With r2SCAN meta-GGA, we obtain for Zr2Ir3Si5(121) surface (Ibam) a surface energy of 1.9 J/m^2.